Calculated properties

Crystal; Symmetry; Method; Density [g/cm³]; Energy above competing phases [meV/atom]; Cohesive energy [eV/atom]; States at Fermi level [per eV per atom]
LuMo₆AsS₇; P1, triclinic; r2SCAN; 5.81; 76; 5.01; 0.21